r²SCAN+rVV10 predicts that the reaction B-N + HF → B-F + H-N of one molecule with one B-N bond in amorphous SiBCN with 8% H (modelled as Si28B24N54C8H10) (at one 1.44 Å bond picked for a low transition state, with the attacked B bonded to 3 N, and the leaving N to 1 H, 1 B and 1 Si at angles of 116° and 118° to the bond, before the molecule comes) (remark: the glass is a bond-switching model) has a Bader charge of the attacked B of 2.27 e and a Bader charge of the leaving N of -1.93 e.